Relaxed structures from a DFT study of interstitial O near the interface of SiO2 on the polar faces of 4H-SiC

They can include metastable forms and reference structures, such as a clean host or a free molecule. Learned potentials proposed many of the starting structures, and made any amorphous part.

A periodic cell (C91H8O64Si120), relaxed in r2SCAN:
283
Lattice="11.0972 0 0 -0.4268 11.089 0 -0.8096 0.6209 25.9901" pbc="T T T"
C 4.046 4.639 0.473
C 3.142 7.646 0.62
C 1.864 2.409 0.746
C 0.942 5.328 0.719
C 6.129 6.88 0.694
C 8.224 9.08 0.688
C 2.313 10.609 0.723
C 10.827 0.144 0.762
C 7.935 1.077 0.762
C 9.99 3.081 0.79
C 7.01 3.899 0.799
C 9.151 6.101 0.804
C 0.151 8.322 0.79
C 5.269 9.83 0.823
C 4.943 1.631 0.87
Si 3.601 2.922 1.23
Si 2.731 5.868 1.15
Si 5.716 5.142 1.285
Si 7.822 7.359 1.338
Si 4.85 8.099 1.341
Si 1.871 8.851 1.32
Si 6.991 10.362 1.296
Si 1.441 0.688 1.367
Si 0.583 3.604 1.377
Si 8.717 4.346 1.393
Si -0.252 6.615 1.424
Si 9.947 9.532 1.364
Si 9.613 1.393 1.502
Si 6.613 2.21 1.467
Si 3.998 11.025 1.453
C 2.735 5.853 3.114
C 3.611 2.905 3.167
C 5.71 5.123 3.194
C 7.854 7.341 3.227
C 4.856 8.079 3.227
C 1.887 8.825 3.218
C 7.011 10.332 3.212
C 1.455 0.684 3.254
C 9.589 1.407 3.34
C 6.603 2.174 3.319
C 0.606 3.625 3.259
C 8.722 4.376 3.268
C -0.242 6.591 3.279
C 9.976 9.54 3.251
C 4.008 11.028 3.307
Si 2.327 4.137 3.82
Si 4.432 6.349 3.825
Si 1.479 7.087 3.838
Si 6.571 8.586 3.843
Si 6.155 0.441 3.898
Si 3.165 1.189 3.873
Si 0.198 1.91 3.921
Si 8.302 2.655 3.927
Si 5.296 3.405 3.863
Si 10.432 4.862 3.889
Si 7.421 5.613 3.853
Si 9.562 7.823 3.883
Si 3.583 9.304 3.891
Si 0.599 10.041 3.873
Si 8.709 10.769 3.905
C 2.331 4.135 5.734
C 7.428 5.606 5.748
C 4.44 6.349 5.732
C 1.48 7.083 5.74
C 6.575 8.575 5.744
C 6.157 0.425 5.781
C 3.169 1.184 5.773
C 0.191 1.907 5.797
C 8.295 2.646 5.798
C 5.298 3.392 5.76
C 10.432 4.861 5.77
C 9.57 7.819 5.768
C 3.591 9.304 5.779
C 0.608 10.039 5.773
C 8.711 10.767 5.787
Si 1.468 0.677 6.41
Si 9.572 1.405 6.4
Si 6.576 2.149 6.393
Si 3.598 2.904 6.398
Si 0.628 3.639 6.384
Si 8.719 4.376 6.384
Si 5.717 5.121 6.37
Si 2.749 5.853 6.383
Si -0.229 6.589 6.371
Si 7.852 7.337 6.368
Si 4.871 8.071 6.382
Si 1.891 8.804 6.396
Si 9.998 9.542 6.402
Si 7.004 10.285 6.408
Si 4.021 11.032 6.404
C -0.222 6.589 8.25
C 7.854 7.339 8.245
C 1.468 0.676 8.299
C 9.57 1.397 8.27
C 6.573 2.135 8.273
C 3.603 2.893 8.295
C 0.635 3.635 8.264
C 8.723 4.368 8.26
C 5.718 5.119 8.253
C 2.749 5.848 8.283
C 4.878 8.068 8.275
C 1.894 8.802 8.286
C 10.002 9.542 8.287
C 7.006 10.285 8.298
C 4.023 11.026 8.298
Si 6.984 3.866 8.849
Si 9.154 6.122 8.837
Si 7.866 0.924 8.927
Si 4.873 1.658 8.948
Si 1.899 2.407 8.933
Si 10.031 3.114 8.861
Si 4.024 4.616 8.926
Si 1.043 5.353 8.917
Si 6.157 6.837 8.899
Si 3.179 7.571 8.924
Si 0.187 8.306 8.909
Si 8.288 9.051 8.912
Si 5.3 9.789 8.931
Si 2.32 10.528 8.923
Si -0.673 11.271 8.919
C 10.045 3.098 10.722
C 6.979 3.851 10.7
C 9.156 6.122 10.687
C 7.872 0.924 10.836
C 1.9 2.412 10.839
C 4.031 4.612 10.834
C 1.045 5.346 10.829
C 6.161 6.831 10.795
C 3.186 7.569 10.83
C 0.184 8.297 10.798
C 8.29 9.046 10.807
C 5.303 9.784 10.834
C 2.319 10.525 10.809
C -0.675 11.276 10.81
C 4.873 1.653 10.875
Si 8.726 4.357 11.116
Si 1.466 0.676 11.419
Si 5.765 5.094 11.402
Si -0.264 6.563 11.41
Si 7.876 7.301 11.402
Si 1.887 8.799 11.425
Si 10.007 9.544 11.409
Si 9.581 1.428 11.465
Si 6.6 2.165 11.461
Si 3.594 2.902 11.509
Si 0.597 3.624 11.468
Si 2.757 5.845 11.468
Si 4.897 8.059 11.473
Si 7.015 10.28 11.45
Si 4.014 10.999 11.483
C 8.734 4.337 12.84
C 1.474 0.674 13.276
C 5.811 5.075 13.283
C -0.29 6.532 13.312
C 7.896 7.269 13.3
C 1.87 8.792 13.296
C 10.011 9.557 13.278
C 7.018 10.276 13.338
C 9.581 1.452 13.445
C 6.616 2.171 13.393
C 0.561 3.625 13.423
C 2.777 5.855 13.378
C 4.917 8.047 13.416
C 4.015 10.975 13.4
C 3.578 2.916 13.47
Si 7.631 5.436 13.815
Si 8.351 2.877 13.898
Si 10.19 4.792 13.868
Si 4.551 6.29 13.94
Si 1.415 7.071 13.911
Si 9.592 7.813 13.862
Si 0.614 10.041 13.895
Si 8.725 10.777 13.943
Si 6.163 0.42 13.967
Si 3.162 1.141 13.969
Si 0.226 1.871 14.004
Si 5.344 3.405 13.971
Si 6.659 8.524 13.979
Si 3.552 9.21 14.024
Si 2.244 4.188 14.058
C 8.713 4.408 15.165
H 1.251 7.148 15.358
O 9.539 7.947 15.494
O 0.669 10.204 15.543
O 6.041 0.406 15.581
O 2.967 1.013 15.602
O 5.511 3.601 15.604
O 4.789 6.136 15.57
O 6.991 8.564 15.613
O 3.312 8.921 15.632
O 8.733 10.522 15.577
O 0.446 1.656 15.664
O 1.996 4.449 15.68
Si 8.491 9.011 16.145
Si 1.542 0.532 16.23
H 8.692 4.451 16.25
Si 5.188 4.885 16.537
H 10.438 1.762 17.037
Si 6.231 0.727 17.137
Si 2.406 5.093 17.119
O 2.442 6.71 17.099
Si 3.109 8.194 17.079
O 7.464 1.763 17.27
O 3.888 4.533 17.432
O 4.901 1.444 17.741
O 6.284 5.23 17.668
O 4.605 8.095 17.667
O 8.766 8.961 17.712
O 1.244 11.474 17.83
O 10.046 1.539 17.895
O 6.092 10.38 17.854
O 2.167 9.078 18.05
Si 8.633 2.154 18.319
O 1.521 4.538 18.356
O 8.744 3.776 18.458
Si 5.588 9.002 18.556
O 8.977 6.47 18.679
Si 8.401 7.967 18.93
Si 1.497 10.268 18.914
O 6.789 8.024 19.014
Si 4.588 2.159 19.167
O 3.038 2.581 19.344
Si 5.91 4.976 19.267
O 5.54 3.413 19.45
Si 8.733 5.058 19.451
O 0.078 9.884 19.564
O 8.2 1.46 19.712
Si 1.913 3.679 19.691
H 4.853 5.859 19.75
O 4.755 9.425 19.852
O 7.266 5.197 20.125
O 0.566 2.956 20.232
O 2.473 10.618 20.18
O 4.993 1.035 20.252
O 9.029 8.565 20.281
O 9.838 4.838 20.601
Si 4.047 10.64 20.61
Si -0.979 9.655 20.762
O 2.432 4.66 20.909
Si 8.733 1.138 21.193
O 9.366 11.01 21.195
Si -0.501 3.583 21.294
O 9.524 2.461 21.715
O 1.005 6.715 21.738
O 7.431 0.762 22.08
O -0.232 9.042 22.057
O 4.595 10.443 22.127
Si 1.622 5.28 22.182
O 0.397 4.229 22.504
Si 0.162 7.654 22.754
Si 5.632 11.473 22.855
O 5.147 1.698 23.071
O 9.925 6.82 23.194
O 2.466 5.625 23.525
O 3.975 3.758 23.982
O 2.545 1.579 24.092
Si 4.049 2.19 24.114
O 8.785 4.49 24.104
O 1.09 7.956 24.051
O 9.747 2.081 24.326
O 5.066 6.003 24.312
O 3.883 8.17 24.259
O 6.583 8.369 24.267
O 2.376 10.138 24.321
O 8.621 10.466 24.321
O 6.06 10.827 24.279
O -0.041 11.243 24.349
Si 9.539 5.91 24.467
Si 3.644 5.204 24.562
Si 5.281 7.542 24.816
Si 2.403 8.581 24.761
Si 7.206 9.801 24.822
Si 1.488 11.363 24.846
Si 9.596 11.669 24.887
Si 8.763 3.155 25.056
O 7.412 2.178 25.35
O -0.144 5.7 25.282
O 8.484 6.793 25.34
O 4.647 1.851 25.559
H 0.971 3.046 25.64
H 6.224 4.443 25.698
H -0.682 8.894 25.685
H 4.404 10.5 25.725

A periodic cell (C91H8O64Si120, charge +1, net moment 1 μB), relaxed in r2SCAN:
283
Lattice="11.0972 0 0 -0.4268 11.089 0 -0.8096 0.6209 25.9901" pbc="T T T"
O 2.989 6.698 0.201
C 3.269 8.039 0.397
C 4.968 1.622 0.645
C 4.09 4.481 0.556
C 7.971 1.06 0.721
C 6.123 6.885 0.684
C 8.293 9.034 0.693
C 2.343 10.643 0.705
C 10.863 0.107 0.755
C 1.881 2.383 0.788
C 9.994 3.034 0.784
C 7.043 3.908 0.77
C 0.904 5.215 0.762
C 9.192 6.079 0.802
C 0.226 8.279 0.784
C 5.362 9.882 0.78
Si 3.651 2.811 1.269
Si 5.733 5.122 1.296
Si 2.701 5.502 1.255
Si 7.85 7.329 1.339
Si 4.949 8.184 1.334
Si 1.889 8.941 1.318
Si 7.081 10.351 1.275
Si 1.455 0.676 1.384
Si 6.613 2.19 1.35
Si 0.56 3.516 1.42
Si 8.742 4.326 1.385
Si -0.215 6.581 1.444
Si 10.001 9.492 1.369
Si 4.064 11.067 1.358
Si 9.638 1.355 1.491
C 2.756 5.819 3.126
C 6.605 2.154 3.235
C 3.626 2.874 3.186
C 5.736 5.109 3.192
C 7.879 7.317 3.223
C 4.879 8.079 3.203
C 1.92 8.813 3.204
C 10.011 9.515 3.25
C 7.049 10.314 3.19
C 4.045 11.036 3.236
C 1.475 0.659 3.261
C 9.607 1.381 3.326
C 0.617 3.595 3.283
C 8.743 4.358 3.258
C -0.215 6.569 3.288
Si 4.463 6.337 3.813
Si 1.501 7.074 3.834
Si 6.604 8.573 3.837
Si 6.182 0.431 3.863
Si 3.191 1.164 3.874
Si 0.211 1.88 3.936
Si 8.307 2.633 3.892
Si 5.318 3.382 3.851
Si 2.342 4.093 3.851
Si 10.447 4.841 3.901
Si 7.445 5.593 3.854
Si 9.586 7.802 3.887
Si 3.615 9.313 3.864
Si 0.624 10.022 3.884
Si 8.738 10.747 3.903
C 5.319 3.378 5.747
C 2.348 4.118 5.745
C 7.448 5.594 5.743
C 4.458 6.342 5.717
C 1.502 7.073 5.732
C 6.595 8.564 5.732
C 6.176 0.416 5.753
C 3.189 1.165 5.768
C 0.206 1.889 5.802
C 8.305 2.63 5.77
C 10.448 4.847 5.773
C 9.589 7.805 5.766
C 3.613 9.302 5.755
C 0.628 10.024 5.773
C 8.732 10.751 5.779
Si 1.487 0.662 6.415
Si 9.582 1.392 6.396
Si 6.593 2.136 6.384
Si 3.621 2.886 6.398
Si 0.641 3.624 6.393
Si 8.732 4.359 6.379
Si 5.735 5.11 6.363
Si 2.769 5.844 6.383
Si -0.21 6.578 6.372
Si 7.87 7.324 6.366
Si 4.889 8.065 6.372
Si 1.915 8.795 6.392
Si 10.016 9.527 6.405
Si 7.021 10.276 6.4
Si 4.045 11.022 6.398
C 5.729 5.113 8.245
C -0.207 6.583 8.246
C 7.866 7.333 8.239
C 1.483 0.668 8.298
C 9.58 1.391 8.264
C 6.586 2.127 8.264
C 3.618 2.885 8.291
C 0.647 3.627 8.266
C 8.734 4.358 8.252
C 2.763 5.842 8.278
C 4.891 8.063 8.264
C 1.912 8.796 8.279
C 10.016 9.535 8.285
C 7.019 10.279 8.288
C 4.04 11.02 8.29
Si 6.995 3.858 8.846
Si 9.167 6.115 8.834
Si 7.878 0.917 8.926
Si 4.888 1.651 8.949
Si 1.914 2.4 8.936
Si 10.041 3.107 8.862
Si 4.037 4.609 8.925
Si 1.057 5.347 8.919
Si 6.168 6.831 8.896
Si 3.193 7.565 8.923
Si 0.203 8.301 8.909
Si 8.301 9.045 8.912
Si 5.314 9.782 8.929
Si 2.336 10.521 8.924
Si -0.66 11.265 8.919
C 10.053 3.096 10.722
C 6.985 3.85 10.695
C 9.164 6.121 10.681
C 7.88 0.924 10.833
C 1.909 2.411 10.837
C 4.039 4.611 10.83
C 1.054 5.345 10.826
C 6.168 6.831 10.79
C 3.195 7.569 10.827
C 0.195 8.296 10.796
C 8.298 9.046 10.803
C 5.312 9.784 10.83
C 2.329 10.525 10.808
C -0.667 11.276 10.807
C 4.882 1.652 10.874
Si 8.731 4.358 11.116
Si 1.473 0.677 11.422
Si 5.771 5.095 11.403
Si -0.257 6.564 11.411
Si 7.882 7.301 11.402
Si 1.897 8.801 11.431
Si 10.014 9.545 11.411
Si 9.587 1.428 11.468
Si 6.607 2.166 11.465
Si 3.602 2.904 11.513
Si 0.605 3.625 11.471
Si 2.765 5.846 11.469
Si 4.902 8.062 11.476
Si 7.021 10.281 11.453
Si 4.022 10.999 11.489
C 8.74 4.339 12.84
C 1.477 0.679 13.276
C 5.816 5.081 13.282
C -0.286 6.535 13.311
C 7.901 7.272 13.296
C 1.877 8.798 13.301
C 10.017 9.56 13.278
C 7.021 10.281 13.338
C 9.585 1.454 13.442
C 6.62 2.177 13.394
C 0.565 3.628 13.421
C 2.782 5.86 13.373
C 4.919 8.055 13.415
C 4.019 10.98 13.405
C 3.583 2.923 13.471
Si 7.635 5.44 13.817
Si 8.354 2.881 13.901
Si 10.195 4.795 13.87
Si 4.553 6.3 13.939
Si 1.419 7.076 13.912
Si 9.595 7.818 13.866
Si 0.618 10.048 13.902
Si 8.728 10.78 13.945
Si 6.166 0.428 13.975
Si 3.165 1.149 13.973
Si 0.226 1.877 14.008
Si 5.347 3.414 13.978
Si 6.66 8.529 13.978
Si 3.553 9.218 14.043
Si 2.245 4.197 14.062
C 8.717 4.411 15.165
H 1.254 7.152 15.358
O 9.536 7.953 15.495
O 0.672 10.219 15.546
O 6.04 0.431 15.587
O 2.963 1.031 15.602
O 5.507 3.624 15.609
O 4.786 6.162 15.567
O 6.986 8.569 15.609
O 8.732 10.527 15.575
O 0.434 1.667 15.666
O 1.983 4.48 15.677
O 3.313 8.943 15.655
Si 8.483 9.017 16.146
Si 1.536 0.553 16.234
H 8.696 4.454 16.251
Si 5.178 4.912 16.538
Si 6.212 0.747 17.149
H 10.4 1.756 17.111
Si 2.388 5.131 17.118
O 2.427 6.747 17.104
Si 3.07 8.241 17.115
O 7.438 1.787 17.299
O 3.87 4.565 17.422
O 6.267 5.279 17.667
O 8.747 8.972 17.712
O 1.662 0.43 17.832
O 4.877 1.453 17.755
O 4.542 8.162 17.761
O 6.077 10.403 17.861
O 10.001 1.525 17.962
O 2.092 9.11 18.07
Si 8.589 2.157 18.374
O 1.496 4.585 18.354
O 8.712 3.779 18.505
Si 5.567 9.057 18.615
O 8.937 6.486 18.684
Si 8.375 7.988 18.934
Si 1.469 10.33 18.938
O 6.764 8.058 19.038
Si 4.545 2.213 19.153
O 2.981 2.594 19.288
Si 5.871 5.038 19.263
O 5.477 3.481 19.426
Si 8.688 5.083 19.469
O 0.032 10.033 19.605
Si 1.871 3.692 19.67
H 4.819 5.933 19.736
O 8.123 1.463 19.764
O 4.813 9.538 19.944
O 7.22 5.233 20.138
O 0.509 2.991 20.203
O 2.48 10.661 20.186
O 4.95 1.155 20.3
O 9.023 8.592 20.272
O 9.79 4.882 20.628
Si 4.045 10.75 20.655
Si 10.067 9.712 20.776
O 2.422 4.617 20.916
Si 8.641 1.179 21.26
Si -0.546 3.608 21.281
O 9.227 10.999 21.29
O 9.488 2.488 21.721
O 1.11 6.703 21.775
O -0.224 9.054 22.015
O 7.332 0.954 22.21
Si 1.628 5.221 22.199
O 4.554 10.622 22.191
O 0.355 4.231 22.499
Si 0.279 7.713 22.726
Si 5.614 11.504 23.049
O 10.084 6.863 23.265
O 2.461 5.4 23.581
O 5.147 1.498 23.826
O 1.302 8.169 23.903
O 8.85 4.499 24.111
O 2.483 10.479 24.095
O 4.063 8.45 24.161
O 9.743 2.052 24.315
O 4.32 3.762 24.255
O 4.948 6.111 24.316
O 6.729 8.239 24.296
O 8.745 10.379 24.33
O 6.192 10.658 24.293
O 0.011 11.319 24.303
O 2.553 1.86 24.412
Si 9.64 5.903 24.473
Si 2.574 8.939 24.527
Si 3.657 5.159 24.64
Si 4.102 2.268 24.747
Si 5.306 7.607 24.794
Si 7.347 9.679 24.823
Si 1.507 11.519 24.84
Si 9.637 11.65 24.873
Si 8.784 3.146 25.035
O 7.421 2.17 25.317
O -0.067 5.644 25.325
O 8.607 6.797 25.358
H 0.993 3.038 25.685
H 6.256 4.511 25.665
H -0.616 8.857 25.678
H 4.535 10.514 25.678

A periodic cell (C91H8O64Si120, charge +2), relaxed in r2SCAN:
283
Lattice="11.0972 0 0 -0.4268 11.089 0 -0.8096 0.6209 25.9901" pbc="T T T"
O 2.976 6.702 0.199
C 3.271 8.038 0.392
C 4.967 1.626 0.643
C 4.089 4.484 0.552
C 7.969 1.06 0.716
C 6.124 6.886 0.68
C 8.293 9.034 0.689
C 2.344 10.645 0.701
C 10.862 0.106 0.751
C 1.881 2.383 0.786
C 9.991 3.033 0.78
C 7.043 3.909 0.766
C 0.898 5.212 0.755
C 9.193 6.077 0.794
C 0.228 8.28 0.78
C 5.362 9.884 0.776
Si 2.699 5.503 1.248
Si 6.612 2.192 1.345
Si 3.651 2.814 1.265
Si 5.732 5.124 1.29
Si 7.848 7.333 1.335
Si 4.95 8.186 1.329
Si 1.891 8.945 1.313
Si 7.082 10.353 1.268
Si 1.453 0.676 1.379
Si 0.555 3.514 1.416
Si 8.74 4.326 1.379
Si -0.215 6.585 1.44
Si 10 9.494 1.364
Si 4.064 11.071 1.353
Si 9.637 1.355 1.487
C 2.754 5.818 3.123
C 6.605 2.155 3.232
C 3.626 2.875 3.184
C 5.736 5.109 3.189
C 7.879 7.316 3.22
C 4.879 8.078 3.2
C 1.921 8.815 3.201
C 10.011 9.515 3.248
C 7.049 10.314 3.187
C 4.046 11.036 3.233
C 1.475 0.66 3.259
C 9.607 1.381 3.324
C 0.616 3.595 3.281
C 8.743 4.358 3.254
C -0.215 6.569 3.284
Si 5.317 3.383 3.847
Si 2.341 4.095 3.848
Si 7.443 5.593 3.849
Si 4.462 6.338 3.807
Si 1.502 7.075 3.829
Si 6.602 8.575 3.832
Si 6.182 0.432 3.858
Si 3.191 1.165 3.87
Si 0.21 1.881 3.932
Si 8.305 2.634 3.887
Si 10.445 4.842 3.896
Si 9.585 7.804 3.883
Si 3.615 9.315 3.86
Si 0.623 10.024 3.88
Si 8.737 10.748 3.899
C 5.319 3.378 5.745
C 2.348 4.118 5.745
C 7.448 5.593 5.741
C 4.458 6.342 5.714
C 1.503 7.073 5.729
C 6.596 8.564 5.729
C 6.177 0.415 5.751
C 3.189 1.164 5.767
C 0.206 1.889 5.801
C 8.305 2.629 5.768
C 10.448 4.847 5.771
C 9.589 7.805 5.764
C 3.614 9.302 5.752
C 0.628 10.024 5.771
C 8.733 10.751 5.778
Si 1.488 0.661 6.412
Si 9.583 1.392 6.393
Si 6.593 2.135 6.38
Si 3.621 2.885 6.395
Si 0.641 3.624 6.39
Si 8.732 4.359 6.375
Si 5.735 5.109 6.359
Si 2.769 5.843 6.379
Si -0.208 6.577 6.369
Si 7.87 7.323 6.362
Si 4.89 8.063 6.367
Si 1.916 8.794 6.388
Si 10.018 9.526 6.402
Si 7.022 10.275 6.396
Si 4.046 11.021 6.395
C 5.729 5.113 8.243
C -0.206 6.583 8.245
C 7.866 7.333 8.237
C 1.483 0.668 8.298
C 9.58 1.391 8.265
C 6.586 2.126 8.262
C 3.618 2.884 8.291
C 0.647 3.627 8.267
C 8.734 4.358 8.251
C 2.763 5.843 8.277
C 4.891 8.063 8.262
C 1.912 8.796 8.278
C 10.016 9.535 8.284
C 7.019 10.279 8.287
C 4.04 11.019 8.289
Si 6.995 3.857 8.844
Si 9.169 6.114 8.832
Si 7.879 0.915 8.926
Si 4.889 1.649 8.949
Si 1.916 2.398 8.936
Si 10.042 3.106 8.863
Si 4.039 4.607 8.925
Si 1.06 5.346 8.919
Si 6.169 6.83 8.894
Si 3.195 7.564 8.922
Si 0.205 8.299 8.908
Si 8.303 9.044 8.911
Si 5.315 9.78 8.928
Si 2.338 10.52 8.923
Si -0.658 11.264 8.919
C 10.054 3.095 10.726
C 6.984 3.85 10.694
C 9.164 6.122 10.679
C 7.88 0.924 10.833
C 1.909 2.412 10.838
C 4.039 4.612 10.829
C 1.054 5.345 10.826
C 6.168 6.831 10.789
C 3.195 7.569 10.826
C 0.195 8.296 10.795
C 8.298 9.046 10.802
C 5.312 9.784 10.829
C 2.329 10.525 10.808
C -0.667 11.277 10.807
C 4.882 1.652 10.874
Si 8.724 4.364 11.117
Si 1.471 0.679 11.426
Si 5.768 5.098 11.406
Si -0.259 6.565 11.415
Si 7.879 7.304 11.405
Si 1.895 8.803 11.435
Si 10.012 9.546 11.415
Si 9.585 1.429 11.476
Si 6.605 2.168 11.47
Si 3.601 2.906 11.519
Si 0.604 3.627 11.478
Si 2.763 5.848 11.474
Si 4.9 8.064 11.48
Si 7.019 10.283 11.457
Si 4.021 11.001 11.494
C 8.748 4.331 12.84
C 1.48 0.678 13.277
C 5.821 5.078 13.281
C -0.284 6.533 13.312
C 7.904 7.267 13.295
C 1.878 8.796 13.302
C 10.019 9.558 13.278
C 7.022 10.278 13.339
C 9.587 1.451 13.444
C 6.622 2.176 13.396
C 0.569 3.626 13.422
C 2.786 5.859 13.375
C 4.922 8.053 13.415
C 4.02 10.978 13.406
C 3.586 2.922 13.473
Si 7.636 5.439 13.823
Si 8.354 2.88 13.909
Si 10.196 4.796 13.877
Si 4.554 6.3 13.947
Si 1.419 7.076 13.921
Si 9.595 7.818 13.873
Si 0.617 10.049 13.909
Si 6.165 0.428 13.984
Si 3.165 1.149 13.981
Si 0.228 1.876 14.018
Si 5.348 3.414 13.987
Si 6.661 8.528 13.985
Si 8.728 10.779 13.954
Si 2.244 4.199 14.073
Si 3.553 9.217 14.052
C 8.715 4.413 15.167
H 1.253 7.151 15.365
O 9.536 7.952 15.498
O 0.671 10.221 15.549
O 6.038 0.431 15.591
O 2.963 1.029 15.606
O 5.514 3.627 15.611
O 4.795 6.16 15.568
O 6.988 8.565 15.61
O 8.733 10.524 15.579
O 0.437 1.668 15.669
O 1.976 4.483 15.68
O 3.311 8.938 15.656
Si 1.538 0.552 16.245
Si 8.484 9.014 16.157
H 8.691 4.457 16.253
Si 5.179 4.912 16.548
H 10.41 1.774 17.135
Si 2.385 5.13 17.127
O 2.427 6.746 17.101
Si 3.07 8.24 17.125
Si 6.217 0.745 17.158
O 7.447 1.783 17.293
O 3.866 4.561 17.418
O 6.266 5.281 17.674
O 8.748 8.969 17.719
O 1.664 0.429 17.839
O 4.883 1.453 17.76
O 4.545 8.161 17.76
O 6.083 10.397 17.859
O 10.003 1.525 17.975
O 2.09 9.112 18.072
Si 8.588 2.159 18.379
O 1.493 4.583 18.358
O 8.709 3.781 18.501
Si 5.569 9.055 18.62
O 8.938 6.484 18.684
Si 8.375 7.984 18.943
Si 1.467 10.328 18.947
O 6.764 8.055 19.041
Si 4.546 2.212 19.159
O 2.981 2.593 19.285
Si 5.872 5.037 19.274
O 5.478 3.481 19.428
Si 8.69 5.081 19.471
O 0.028 10.032 19.604
Si 1.871 3.688 19.675
H 4.819 5.932 19.744
O 8.114 1.467 19.766
O 4.811 9.539 19.943
O 7.224 5.232 20.144
O 0.511 2.985 20.208
O 2.477 10.657 20.193
O 4.948 1.154 20.306
O 9.022 8.588 20.28
O 9.794 4.879 20.627
Si 4.043 10.748 20.659
Si 10.063 9.713 20.778
O 2.422 4.615 20.918
Si 8.637 1.18 21.261
Si -0.545 3.605 21.283
O 9.222 11 21.288
O 9.485 2.488 21.723
O 1.109 6.704 21.772
O -0.223 9.061 22.018
O 7.331 0.954 22.214
Si 1.626 5.223 22.197
O 4.554 10.617 22.195
O 0.353 4.232 22.502
Si 0.279 7.717 22.721
Si 5.613 11.502 23.047
O 10.083 6.867 23.262
O 2.458 5.404 23.581
O 5.148 1.495 23.829
O 1.302 8.171 23.901
O 8.844 4.502 24.11
O 2.487 10.482 24.094
O 4.064 8.449 24.156
O 9.742 2.053 24.314
O 4.322 3.764 24.252
O 4.951 6.11 24.315
O 6.734 8.236 24.295
O 8.747 10.376 24.328
O 6.191 10.656 24.295
O 0.012 11.319 24.3
O 2.551 1.865 24.411
Si 9.637 5.904 24.462
Si 2.576 8.939 24.518
Si 3.657 5.161 24.631
Si 4.101 2.27 24.74
Si 5.307 7.607 24.786
Si 7.348 9.678 24.816
Si 1.508 11.521 24.831
Si 9.637 11.65 24.866
Si 8.78 3.145 25.028
O 7.418 2.168 25.315
O -0.073 5.649 25.325
O 8.61 6.8 25.358
H 0.992 3.04 25.682
H 6.255 4.511 25.661
H -0.613 8.857 25.675
H 4.537 10.514 25.674
